Compound	Space group	Case	Theory	Remark	Formation energy [eV per atom]	experiment
In2GaAs2Sb	Imm2	-	PBEsol	-	-0.18	-
ordered SnS$_{1.25}$Se$_{0.75}$	Pm, no. 6	2D sheet, thickness 1 layer	LDA	doubtful: it includes the strain energy of another functional's geometry	-0.40	-
alpha-Ta$_{2}$C	P-3m1, no. 164	-	PBEsol	-	-0.66	formation enthalpy -210 kJ/mol, or -0.72 eV/atom (298.15 K)
LaYTe6	Amm2	sheet, 1 layer	PBE+D3(BJ)	-	-0.97	-
ordered W$_{0.5}$Mo$_{0.5}$O$_{3}$	Pm, no. 6	2D sheet, thickness 1 layer	rev-vdW-DF2	-	-2.12	-
Ag$_{3}$BiSe$_{3}$	R3c, no. 161	-	LAK	doubtful: it includes the strain energy of another functional's geometry	-0.24	-
Zr5CuSn3	P63/mcm	-	PBE	-	-0.55	-
Ta$_{3}$GeSi$_{5}$	C2, no. 5	-	PBEsol	-	-0.52	-
GaAl$_{2}$P$_{3}$	Imm2, no. 44	-	WC	doubtful: it includes the strain energy of another functional's geometry	-0.53	-
ordered Hf$_{0.5}$Zr$_{0.25}$Ti$_{0.25}$O$_{2}$	C222, no. 21	-	PBE	-	-3.41	-
HfMoAs$_{2}$	Imm2, no. 44	-	r2SCAN	doubtful: it includes the strain energy of another functional's geometry	-0.69	-
NbWS$_{3}$Se	P3m1, no. 156	-	PBE+D3(BJ)	-	-0.96	-
hexagonal Pt$_{2}$Si	-	-	MACE-MPA-0 (machine-learned potential)	-	-0.62	Pt2Si (I4/mmm): formation enthalpy -213.4 kJ/mol, or -0.73719 eV/atom
CoPtNi	P3m1, no. 156	-	PBE	-	0.00	-
ordered NiGe$_{0.5}$Si$_{0.5}$	Pmc2$_{1}$, no. 26	-	PBE	doubtful: it includes the strain energy of another functional's geometry	-0.32	-
ordered In$_{0.5}$Al$_{0.5}$As$_{0.5}$Sb$_{0.5}$	P222$_{1}$, no. 17	-	PBE	-	-0.21	-
Ti$_{3}$Sn	Pm-3m, no. 221	-	PBE	-	-0.26	-
ordered Sn$_{0.25}$Si$_{1.25}$Ge$_{0.5}$C	P3m1, no. 156	-	PET-OMAD-S (machine-learned potential)	-	0.28	-
ordered In$_{0.2}$Ga$_{0.4}$Al$_{0.4}$As	Imm2, no. 44	-	TPSS	doubtful: it includes the strain energy of another functional's geometry	-0.35	-
ordered Ge$_{0.5}$Si$_{0.5}$O$_{2}$	I-4, no. 82	-	MACE-MPA-0 (machine-learned potential)	-	-2.38	-
W$_{2}$MoGe$_{6}$	C222, no. 21	-	PET-MAD-S 1.6 (machine-learned potential)	-	0.08	-
ScNbCo$_{2}$Sb$_{2}$	R3m, no. 160	-	PET-OMat-S (machine-learned potential)	-	-0.59	-
KRb2Bi	F-43m	-	PBE	-	-0.34	-
Sr2CN2Cl2	C2/m	-	revPBE	-	-1.69	-
ordered GeS$_{1.25}$Se$_{0.75}$	Cm, no. 8	-	PBE+D3	doubtful: it includes the strain energy of another functional's geometry	-0.22	-
AuZr$_{2}$	I4/mmm, no. 139	-	SevenNet-l3i5 (machine-learned potential)	-	-0.41	-
HfSnS$_{2}$Se$_{2}$	P2/m, no. 10	-	r2SCAN+rVV10	doubtful: it includes the strain energy of another functional's geometry	-1.04	-
InBP$_{2}$	R3m, no. 160	-	LDA	doubtful: it includes the strain energy of another functional's geometry	0.13	-
ordered Sn$_{0.125}$Ge$_{0.25}$Si$_{0.625}$	Cm, no. 8	-	r2SCAN+rVV10	doubtful: it includes the strain energy of another functional's geometry	0.08	-
Ba4ScSbTa2O12	P4/mmm	-	PBEsol	-	-2.87	-
CuAg2TaSe4	P-42m	-	PET-OMat-S (machine-learned potential)	-	-0.48	-
GeO$_{2}$	P6$_{3}$/mmc, no. 194	-	LDA	doubtful: it includes the strain energy of another functional's geometry	-1.73	GeO2 (phase not stated): formation enthalpy -580 kJ/mol (298 K)